First-principles data

tetragonal ordered NaMg0.5Zn0.5As (P-4m2, #115); r²SCAN (remark: doubtful: it includes the strain energy of another functional's geometry); formation energy referenced to the P4/nmm phases of NaMgAs and NaZnAs -9.668 meV atom⁻¹